Within HSE06 + transition-state theory with a kT/h prefactor, a Si dangling bond (backed by three Si, a model of the Pb1 centre) near the interface of Si4O5N2 on a Si(001) substrate (1.0 Å into the Si from interface 2, total charge 0, reaction: among the atoms of Si-F + H2O, a step that breaks Si-F and Si-O and forms Si-O and Si-F) (remark: one path at one site in one model; a more direct path may be much lower; not checked against measurements) is found to have a log10 of the forward rate per second (at 125 °C) of -17.7, a log10 of the forward rate per second (at 400 °C) of -5.0, a log10 of the reverse rate per second (at 125 °C) of -7.0 and a log10 of the reverse rate per second (at 400 °C) of 1.4.

Within r2SCAN + transition-state theory with a kT/h prefactor, near-interface regular Hf–O bond, a-HfO2 on a-In2O3 (2.0 Å into the amorphous HfO2 from interface 1, total charge 0, reaction: among the atoms of Hf-O + HF, a step that breaks In-O, In-O, In-O, In-O, In-O, Hf-O, Hf-O, Hf-F, Hf-O, Hf-O and Hf-F and forms In-O, In-O, In-O, In-O, Hf-O, Hf-O, Hf-F, Hf-F, Hf-O and Hf-O) (remark: one path at one site in one model; a more direct path may be much lower; may include a change elsewhere in the stack; not checked against measurements) is found to have a log10 of the forward rate per second (at 125 °C) of -5.1, a log10 of the forward rate per second (at 400 °C) of 2.5, a log10 of the reverse rate per second (at 125 °C) of 2.3 and a log10 of the reverse rate per second (at 400 °C) of 6.9.